Crystal, System, Method, Remark, Result
SrTiO3 with an amorphous structure, "reaction Ti-O + H2 → Ti-H + H-O of one molecule with one Ti-O bond, for one 1.98 Å Ti–O bond chosen for a low-energy transition state, attacked Ti bonded to 5 O, leaving O bonded to 3 Ti and 1 Sr at 96°, 107° and 156° to that bond", r2SCAN on r2SCAN+rVV10 geometries, "barely checked against measurements; a learned potential made the glass; other bonds change too; probably about 0.2 eV too low, to judge by coupled cluster on molecules; the search is unsure in glasses with a metal; reducing the cations instead may be far more favourable; the attacked bond doesn't fully break", ETS (vs. free gas + empty glass) 0.85 eV
zincblende gallium phosphide, "Si–vacancy defect pair (Si_Ga–V_P), charge +1, spin 1/2, about Cs symmetry, nucleus: Ga with 4 P at 2.35 to 2.39 Å, 3.91 Å from the atom with the most spin, mean of 2 alike", HSE06, this charge is never the stable one; the isotropic part lacks core polarization, gallium-69 hyperfine parameter along the principal axis of weakest coupling 72.7 MHz; intermediate-magnitude principal value of the ⁶⁹Ga hyperfine tensor 73.7 MHz; largest-magnitude principal value of the ⁶⁹Ga hyperfine tensor 95.0 MHz
"thermal ALD of Rh on Rh(100) from Rh(EtCp)(chd), then O2, then H2", "doses: 10 Pa for 2 s then 100 Pa for 10 s then 100 Pa for 10 s, with 5 s purges, chd: 1,3-cyclohexadiene", a mean-field microkinetic model on rev-vdW-DF2 (worse than guessing on published processes), "this model missed its lab check; the model has no sink for the precursor's carbon, so any that stays limits growth; saturation is unsure, as dense layers rebuild the surface; self-limited growth", net number of Rh atoms deposited per unit area per cycle at 200 °C 2.4 atoms/nm²; net number of Rh atoms deposited per unit area per cycle at 300 °C 2.6 atoms/nm²; net number of Rh atoms deposited per unit area per cycle at 400 °C 2.0 atoms/nm²
clean Ru(0001), "C atom (bonded to 3 H and C, and to Ru of the surface) of intact adsorbed W(NtBu)2(NMe2)2, adsorbed at an areal density of 0.63/nm²", r2SCAN ΔSCF on r2SCAN+rVV10 geometries, "its lab check passed, but had no case like this; partly dissociated, with a bond stretched by over 18%; at best metastable, as a reacted form is lower", "C 1s binding energy (referenced to the Fermi level, calibrated to one measured line) 284.35 eV"